First-principles data

Task: estimate the PBEsol result for the (001) surface of Sr2CuGe2 in C2/m (9.9 Å film).
Answer: workfunction 2.86 eV

Q: What does LDA give for the ZrMgSe2(10-10) surface in P63/mmc, hexagonal (t_film = 9.6 Å)?
A: The workfunction is 4.18 eV.

Task: estimate the r2SCAN result for the NiScMg(10-10) surface in P-62m, hexagonal (t_film = 6.1 Å).
Answer: workfunction 3.33 eV

Task: estimate the r2SCAN result for the CuAg2Mg(100) surface in I4/mmm, tetragonal (t_film = 4.0 Å) (remark: doubtful).
Answer: workfunction 3.90 eV